With r2SCAN, we obtain for the (001) PtCaP surface [Pmc2_1, orthorhombic] (terminated by Ca over Pt) a work function of 2.99 eV.
Calculations on the (101) AlGa3Pt4Ca2 surface [P-4m2, tetragonal] (terminated by half a plane of Ca over PtGa) with r2SCAN yield a work function of 3.28 eV.
Calculations on the (10-10) Zn2YbAs2 surface [P-3m1, trigonal] (terminated by ZnAs over ZnAs) with r2SCAN yield a work function of 5.51 eV.
With r2SCAN, we obtain for the (10-12) RuO3 surface [P6_322, hexagonal] (terminated by 2 O over Ru, 2 O and Ru) a work function of 6.62 eV.